SrO2 (space group Cmcm) by HSE06 -> calculated smallest direct gap 4.813 eV
LaYMn2Ru2P4 (space group C222) by MS0 -> density of states within about 0.4 eV of the Fermi level 0.524 states/eV per atom, energy of mixing from LaMnRuP2 and YMnRuP2 in the I-4m2 structure 15.52 meV/atom